DFT results

r2SCAN on HSE06 geometries gives a Zn–vacancy defect pair (Zn_In–V_In) in bixbyite In2O3 (charge -1, spin 1/2, on the In site with 6 O at a mean 2.18 Å and the In site with 6 O at a mean 2.19 Å, about C1 symmetry, nucleus: In with 6 O at 2.11 to 2.47 Å, 2.47 Å from the atom with the most spin) a ¹¹⁵In nuclear quadrupole coupling constant of 276 MHz and a site spin magnetisation (Voronoi-cell integration) of -0.002 electrons.
r2SCAN on HSE06 geometries predicts that Cr replacing Ga (Cr_Ga) in InGaZnO4 in P2/m (Ga and Zn ordered in rows, charge +1, spin 1, about Cs symmetry, nucleus: In with 6 O at 2.16 to 2.27 Å, 3.61 Å from the atom with the most spin) has a ¹¹⁵In nuclear quadrupole coupling constant of 200 MHz and a site spin magnetisation (Voronoi-cell integration) of 0.004 electrons.